Computed values

PBE+rVV10L gives a neutral Zr vacancy in ZrTiH2 (space group Pmmm) (32-atom cell) a density of states within about 0.4 eV of the Fermi level of 0.616 states/eV per atom. PW91 gives Zn substituting for Co in fluorite-type CoSi2 (space group Fm-3m) (1 in 8) a density of states within about 0.4 eV of the Fermi level of 0.264 states/eV per atom. SCAN predicts that C15 MgZn2 (space group Fd-3m) has a density of states within about 0.4 eV of the Fermi level of 0.247 states/eV per atom. r2SCAN predicts that monoclinic Cs$_4$Bi$_3$Cl$_3$ (space group Cm, no. 8) (remark: doubtful) has a density of states within about 0.4 eV of the Fermi level of 0.552 states/eV per atom.